Computed values

At the PBEsol + Boltzmann transport with a constant relaxation time level, Hf2 Ni1 (No. 140) (cell and coordinates from the r²SCAN meta-GGA) (remark: the same calculation in r2SCAN missed its lab check on Hall coefficients for a constant mean free path; a component's sign depends on the scattering that is assumed) shows an ordinary weak-field Hall coefficient at 295 K (negative if electron-like) (field along a) of -0.811 ×10⁻¹⁰ m³/C, an ordinary weak-field Hall coefficient at 295 K (negative if electron-like) (field along c) of -2.92 ×10⁻¹⁰ m³/C and an ordinary weak-field Hall coefficient at 295 K (negative if electron-like) (averaged over directions) of -1.51 ×10⁻¹⁰ m³/C.
According to r²SCAN+rVV10, ZrO2 in the polar orthorhombic Pca2_1 structure with Al replacing 6.25% and Ge replacing 3.12% of the cations, charge-balanced by vacancies on 1.56% of the O sites (cell and ions relaxed to zero stress, single Zr29Al2GeO63 SQS cell, single-domain state, 1 along the long axis, 3 along P measured from the fluorite phase) (remark: the polar phase is strongly distorted) has a clamped-ion piezoelectric constant e33 of 0.50 C/m², an internal-strain part of the piezoelectric constant e33 of -1.97 C/m² and a clamped-ion elastic constant C33 of 443 GPa.